InGaZnO4 quenched into the amorphous state at 3 K ps⁻¹, O atom (bonded to 1 In and 3 Zn at 1.94 to 2.23 Å), defect-free, melt-quenched sample 8
functional: r²SCAN
remark: such values missed their lab check; a learned potential made the glass
quadrupole coupling C_Q of ¹⁷O: -2.35 MHz
field-gradient asymmetry η: 0.33